Computed values

According to r²SCAN+D3(BJ)-ATM, Ge_Bi in K2AuBi in Cmcm (1 in 8) has a substitution energy E_sub of 1.1 eV.
At the r²SCAN+rVV10 level, I_Se (next to 2 Bi and 1 Sb) in BiSbSe2Te in P-1 (1 in 12) shows a substitution energy E_sub of 0.3 eV.
At the MACE-MPA-0 (machine-learned potential) level, Zn_Al in Sr3TaAl2O9 in P-3m1 (1 in 6) shows a substitution energy E_sub of 6.1 eV.
According to PET-OMat-S (machine-learned potential), Al_Zn (site 1 of 3) in ordered Mg0.5Zn0.5S0.5Se0.5 in Cm (1 in 9) has a substitution energy E_sub of 0.2 eV.
According to DFT-r2SCAN, F substituting for N (site 1 of 2) in gamma-Nb4N3 in I4/mmm (1 in 15) has a substitution energy E_sub of 0.6 eV.
At the OFR2 level, Sb_Se in lead diselenide in I4/mcm (1 in 16) (remark: doubtful: it includes the strain energy of another functional's geometry) shows a substitution energy E_sub of 0.9 eV.
According to DFT-HSE06, Mo_W (site 2 of 3) in TaW3N4 in Pmm2 (1 in 12) (remark: doubtful: the cell isn't fully relaxed) has a substitution energy E_sub of -0.6 eV.
According to DFT-r2SCAN, Si_Sn in hexagonal Mn3Sn in P63/mmc (1 in 6) has a substitution energy E_sub of -0.1 eV.
According to PBEsol+D3(BJ), Te_P in AgIn3P2Se2 in P-4m2 (1 in 8) (remark: doubtful: it includes the strain energy of another functional's geometry) has a substitution energy E_sub of 0.8 eV.
According to PET-OMat-S (machine-learned potential), Li_Mg in CaMgScIn in F-43m (1 in 8) has a substitution energy E_sub of 0.0 eV.
At the DFT-r2SCAN level, Pd substituting for Cu in Pt2CuS4 in P2/m (1 in 4) shows a substitution energy E_sub of 0.6 eV.
At the DFT-PBEsol level, N_O (site 2 of 8) in ordered Hf0.75Zr0.25O2 in Pm (1 in 16) shows a substitution energy E_sub of 5.0 eV.
According to DFT-PBEsol, Br_S (site 1 of 3) in LiBa2AlS4 in P21/m (1 in 16) has a substitution energy E_sub of 1.0 eV.
According to PET-OMat-S (machine-learned potential), Cd_Si in CdI2-type silicon(IV) sulfide in P-3m1 (1 in 9) (remark: doubtful: it includes the strain energy of another functional's geometry) has a substitution energy E_sub of 3.0 eV.
According to mBEEF, Bi_Se (site 2 of 3) in beta-gallium sesquiselenide (1 in 30) (remark: doubtful: it includes the strain energy of another functional's geometry) has a substitution energy E_sub of 2.0 eV.
According to r²SCAN+D3(BJ), I_Se in Zn7S4Se3 in R3 (1 in 6) has a substitution energy E_sub of 2.6 eV.
According to BEEF-vdW, Pb_Ga (site 5 of 7) in Ga7As3Sb4 in Cm (1 in 21) has a substitution energy E_sub of 1.3 eV.
At the DFT-PBEsol level, Sn substituting for Si in Li4Pt3Si in R32 (1 in 4) shows a substitution energy E_sub of 1.5 eV.
According to BEEF-vdW, Ir substituting for Co in TaCo2Al in Fm-3m (1 in 16) (remark: doubtful: it includes the strain energy of another functional's geometry) has a substitution energy E_sub of -0.4 eV.
According to PET-MAD-S 1.6 (machine-learned potential), Cd_Ga in Zr5Co2Ga in I4/mcm (1 in 4) (remark: doubtful: it relaxed to a cell whose proportions differ from the given one's by over 8%) has a substitution energy E_sub of 1.2 eV.
At the DFT-PBEsol level, Pt_Si in modified spinel dimagnesium silicate (1 in 8) shows a substitution energy E_sub of 10.4 eV.
According to DFT-HSE06, Al_Si (site 3 of 10) in Si5C in Cm (1 in 30) (remark: doubtful: it includes the strain energy of another functional's geometry) has a substitution energy E_sub of 0.1 eV.
At the DFT-PBEsol level, Se_Sb (site 1 of 2) in trigonal GST147 (1 in 16) (remark: doubtful: it includes the strain energy of another functional's geometry) shows a substitution energy E_sub of 1.2 eV.
At the DFT-r2SCAN level, Al substituting for Si (site 5 of 6) in Si3GeSn2 in P3m1 (1 in 18) shows a substitution energy E_sub of 0.2 eV.